Cd5 Se6 Zn1 [P1], Al_Cd center (site 1 of 5), substituted fraction x = 1/10 by GGA-PBEsol → substitution energy 0.4 eV